r2SCAN gives a (120) slab of orthorhombic MnTe2 (manganese ditelluride) (No. 58) an adsorption energy E_ads of H at the r2SCAN level of 0.49 eV, an adsorption energy E_ads of N at the r2SCAN level of 2.14 eV and a hydrogen adsorption energy minus nitrogen adsorption energy with the r2SCAN meta-GGA functional of -1.644 eV.

r2SCAN gives a monoclinic CuNi2O4(112) slab (No. 12) (slab: large) an adsorption energy E_ads of H at the r2SCAN level of -1.27 eV.